DFT results

crystal, symmetry, case, theory, remark, result
WAl, P4/nmm, constrained to the WSi lattice, hybrid DFT (HSE06), -, lowest zone-centre optic mode frequency (negative when imaginary) 182.4 cm⁻¹
LiSr2AgO4, P4/mmm, +1.5% [001] uniaxial strain, hybrid DFT (HSE06), -, lowest zone-centre optic mode frequency (negative when imaginary) 89.01 cm⁻¹
ZrPt4Sn, F-43m, constrained to the ZrNi4Sn lattice, DFT (r2SCAN), -, lowest zone-centre optic mode frequency (negative when imaginary) -120.2 cm⁻¹
Sc4PAsBi2, P2/m, pressure: 0.5 GPa, MACE-MPA-0 (machine-learned potential), -, lowest zone-centre optic mode frequency (negative when imaginary) 57.40 cm⁻¹
InGa2BSb4, Pm, -, DFT (PBEsol), -, lowest zone-centre optic mode frequency (negative when imaginary) 27.47 cm⁻¹
Ti2WRu, Fm-3m, -, DFT (PBEsol), -, lowest zone-centre optic mode frequency (negative when imaginary) 161.0 cm⁻¹; total EPC strength λ 0.417; electron MFP at 300 K 7.302 nm
Ti, P6/mmm, -0.75% [0001] uniaxial strain, HSEsol, -, lowest zone-centre optic mode frequency (negative when imaginary) 130.8 cm⁻¹
Ag3AlB8, P6/mmm, -, MACE-MPA-0 (machine-learned potential), -, lowest zone-centre optic mode frequency (negative when imaginary) -73.28 cm⁻¹
PbHgSe2, R3m, -, r²SCAN+rVV10, -, lowest zone-centre optic mode frequency (negative when imaginary) 15.65 cm⁻¹
Na2Rh, Fm-3m, pressure: 3 GPa, DFT (PBEsol), -, lowest zone-centre optic mode frequency (negative when imaginary) 178.8 cm⁻¹
Ba2RuAlO6, Fm-3m, +1.5% shear deformation between [110] and [001], SevenNet-l3i5 (machine-learned potential), not the ground state, lowest zone-centre optic mode frequency (negative when imaginary) 128.9 cm⁻¹
Zr4CdGa, I422, +2% [110] uniaxial strain, MACE-MPA-0 (machine-learned potential), -, lowest zone-centre optic mode frequency (negative when imaginary) 49.23 cm⁻¹
MgBeAsH, P3m1, constrained to the MgBePH lattice, DFT (r2SCAN), -, lowest zone-centre optic mode frequency (negative when imaginary) 157.9 cm⁻¹
LaRh2B2C, I4/mmm, -, hybrid DFT (HSE06), -, lowest zone-centre optic mode frequency (negative when imaginary) 109.8 cm⁻¹
CuF3, P6322, -, PET-MAD-S 1.6 (machine-learned potential), -, lowest zone-centre optic mode frequency (negative when imaginary) 164.9 cm⁻¹
CrHfWN3, P3m1, -, PET-OMat-S (machine-learned potential), -, lowest zone-centre optic mode frequency (negative when imaginary) 64.42 cm⁻¹
Ti2NiAl3, P3m1, on the lattice of Ti2AgAl3, DFT (PBEsol), -, lowest zone-centre optic mode frequency (negative when imaginary) 44.69 cm⁻¹
1T-PtS2, -, +1.5% biaxial strain parallel to (10-10), GFN1-xTB (tight binding), -, lowest zone-centre optic mode frequency (negative when imaginary) 184.7 cm⁻¹
Ba2PbGeO6, P21, -, MACE-MPA-0 (machine-learned potential), -, lowest zone-centre optic mode frequency (negative when imaginary) 35.76 cm⁻¹
CuC4N2H4Cl2, C2/m, pressure: 6 GPa, rVV10, -, lowest zone-centre optic mode frequency (negative when imaginary) 115.3 cm⁻¹
In3Ga2Sb5, R3m, -, DFT (r2SCAN), -, lowest zone-centre optic mode frequency (negative when imaginary) 27.76 cm⁻¹; average κL at 300 K 11.84 W/m-K; κph(300 K) perpendicular to the c axis 12.57 W/m-K; isotropic average of the lattice thermal conductivity tensor at 300 K in the absence of isotopic disorder 11.95 W/m-K
Zn4SeSPo2, I-4, +1% [110] uniaxial strain, PET-MAD-S 1.6 (machine-learned potential), -, lowest zone-centre optic mode frequency (negative when imaginary) 52.48 cm⁻¹
YCu, P63/mmc, -, MACE-MPA-0 (machine-learned potential), -, lowest zone-centre optic mode frequency (negative when imaginary) 13.20 cm⁻¹
Ba2InO3Br, P4/nmm, "+2% (001) biaxial strain, out-of-plane dimension fixed", DFT (r2SCAN), -, lowest zone-centre optic mode frequency (negative when imaginary) 36.06 cm⁻¹; average electronic part of the relative permittivity 3.952; zero-frequency electronic refractive index (directional average) 1.988
SmCu2Ge2, I4/mmm, -, DFT (PBEsol), not the ground state, lowest zone-centre optic mode frequency (negative when imaginary) 55.82 cm⁻¹
NiSiGe, Pmn21, -, hybrid DFT (HSE06), -, lowest zone-centre optic mode frequency (negative when imaginary) 72.88 cm⁻¹
Cs3Au2I, Immm, -, DFT (r2SCAN), -, lowest zone-centre optic mode frequency (negative when imaginary) 24.92 cm⁻¹
Hf3TiO8, C2/m, -0.8% biaxial strain in the (001) plane, DFT (r2SCAN), -, lowest zone-centre optic mode frequency (negative when imaginary) 74.58 cm⁻¹; average electronic part of the relative permittivity 4.948; zero-frequency electronic refractive index (directional average) 2.224
ZrTaTi2Ge2, P4mm, -, DFT (r2SCAN), -, lowest zone-centre optic mode frequency (negative when imaginary) 103.3 cm⁻¹
MgBiO3, R-3, +2% biaxial strain parallel to (10-10), hybrid DFT (HSE06), -, lowest zone-centre optic mode frequency (negative when imaginary) 94.26 cm⁻¹
Zn3Ga2Se6, R3, "+2% uniaxial deformation along [0001], cell otherwise fixed", DFT (r2SCAN), -, lowest zone-centre optic mode frequency (negative when imaginary) 56.30 cm⁻¹; average electronic part of the relative permittivity 6.466; zero-frequency electronic refractive index (directional average) 2.543
PbGe4S2Se3, R3m, -, DFT (PBEsol), -, lowest zone-centre optic mode frequency (negative when imaginary) 33.96 cm⁻¹